Formula	System	Theory	Remark	Ge–As distance for the bond formed in the reaction, in the product [Å]	H–As distance for the bond formed in the reaction, in the product [Å]
GaAs (001) (clean, c(4x4) beta reconstruction)	reaction GeH4(g) → GeH3* + H* (dissociative adsorption) at the two atoms of one dimer (bare As and bare As), the dimer is the middle one of its block, 1.28 nm² cell	r²SCAN+rVV10	other bonds change too	2.43	1.56